With r²SCAN+D3(BJ), we obtain for monoclinic Mo3NbSe6Te2 in Cm, #8 a cell volume per atom of 22 Å³ per atom.
Calculations on orthorhombic BrNiO in Pmmn, #59 with r²SCAN+rVV10 yield an incompressibility of 51 GPa.
With HSE06, we obtain for HfWV2C4 in C2/m a cell volume per atom of 10 Å³ per atom.
Calculations on orthorhombic Pb2S2SeZn in Cmc21, #36 ((001)-plane biaxial strain: -1%) with r²SCAN yield a maximum first-shell Pb–neighbour separation r_max of 3.572 Å and a strain component in the direction normal to (001) of 0.776 %.
Calculations on trigonal Br6MgMn in P312, #149 with PBEsol (remark: doubtful) yield a hole effective mass (harmonic mean over directions) of 0.582 mₑ.
Calculations on rhombohedral AlIn3O8Zn2 in R-3m, #166 with r²SCAN yield an average electron effective mass of 0.25 mₑ.
Calculations on tetragonal AlLiSe2 in I-42d, #122 (ε_[100] = -0.8%, uniaxial) with LDA yield a hole effective mass (harmonic mean over directions) of 0.523 mₑ, an E_strain of 0.157 meV/atom and a uniaxial stress (+ tensile, − compressive) of -0.262 GPa.
With HSE06, we obtain for orthorhombic AlScSnZn in Pmmm, #47 a cell volume per atom of 19 Å³ per atom.
In the lab, GaInO4Zn (R-3m) shows a density of 6.1 g/cm³ (single crystal, epitaxial film, X-ray reflectivity). Calculations on rhombohedral GaInO4Zn in R3m, #160 ((11-20)-plane biaxial strain: +1.5%) with r²SCAN yield a lattice parameter a of 3.344 Å, a lattice constant c of 26.19 Å, a density ρ of 6.258 g/cc, a mean nearest-neighbor separation of 1.997 Å, a shortest In nearest-neighbour distance of 2.193 Å and a maximum first-shell In–neighbour separation r_max of 2.220 Å.
With PBEsol, we obtain for Ag3HfF7 in Cm (+2.4% uniaxial strain along [100]) an E_strain of 1.007 meV/atom and a uniaxial stress (+ tensile, − compressive) of 0.750 GPa.
Calculations on RbKCuAs in P21/m with SOGGA yield an average electron effective mass of 0.26 mₑ.
With r²SCAN, we obtain for orthorhombic NiRh5 in Cmmm, #65 a density ρ of 11.97 g/cc, a mean nearest-neighbor separation of 2.638 Å, a lattice parameter a of 3.763 Å, a lattice parameter b of 11.28 Å, a lattice constant c of 3.747 Å and an average Ni-site bond length (12 nearest neighbors) of 2.651 Å.
With r²SCAN, we obtain for cubic AgCr2S4 in Fd-3m, #227 (↑↑↓↓) a net magnetization of 0.0 μB per atom.
Calculations on MgMn2Cl6 in C2/m with PBEsol+SOC (remark: not the ground state) yield a largest on-site spin moment of 4.434 μB and a maximum absolute site-resolved orbital moment m_orb of 0.003 μB.
Calculations on rhombohedral ClF6Li in R-3, #148 with PBEsol yield a cell volume per atom of 14 Å³ per atom.
With HSE06, we obtain for cubic perovskite F3NiTl (under biaxial strain of +2% in the (110) plane, other dimensions fixed) a mean nearest-neighbor separation of 2.250 Å, a shortest Ni nearest-neighbour distance of 2.079 Å and a maximum first-shell Ni–neighbour separation r_max of 2.100 Å.
Calculations on orthorhombic Ag2AsCs4P in Amm2, #38 with HSE06 yield a ΔEf of -0.4 eV per atom.
Calculations on Zr4FeAl2O in P-3m1 with GAM yield a ΔEf of -0.4 eV per atom.
With LAK, we obtain for orthorhombic AsMg2N3 in Cmc21, #36 a theoretical electronic band gap of 3.7 eV.
Calculations on NaLiV2S4 in P-3m1 with PBEsol yield a Debye temperature derived from elastic moduli of 539.0 K.
Calculations on Ne in Fm-3m with MS-PBEl (remark: doubtful) yield a hole effective mass (harmonic mean over directions) of 6.164 mₑ.
Calculations on TiS5 in Cmcm with MACE-MPA-0+D3(BJ) (machine-learned potential) yield a ΔEf of -0.7 eV per atom.
With LDA, we obtain for CoNiAl3 in Imm2 (+1% biaxial strain in the (100) plane, other dimensions held) a theoretical electronic band gap of 0.0 eV.
With PBEsol, we obtain for orthorhombic ordered V3Al0.5Ga0.5 in Amm2, #38 a cell volume per atom of 13 Å³ per atom.